Formula  Space group  Functional  Computed band gap [eV]
orthorhombic CsCaI3  Pnma  PBE0@PBE  5.5